Task: estimate the DFT (r2SCAN) result for TaWMo₂ intermetallic [Imm2].
Answer: atomic volume 16 Å^3/atom

Task: estimate the TPSS result for Cd2HfSnO6 [P21/c] (remark: doubtful: it includes the strain energy of another functional's geometry).
Answer: alloy formation enthalpy from the Pnma parent compounds CdSnO₃ and CdHfO₃ -3.974 meV per atom

Task: estimate the hybrid DFT (HSE06) result for Sn substituting for Ga in GaAl3N3P [Cm] (1 in 4).
Answer: calculated largest gap near E_F 0.584 eV and calculated occupied-unoccupied gap 0.000 eV

Task: estimate the DFT (r2SCAN) result for a neutral Na-on-Sr antisite in NaSr2RuO6 [P21/c] (40-atom cell).
Answer: net spin magnetic moment per cell 3 μ_B and highest spin magnetic moment among all atomic sites 0.513 μ_B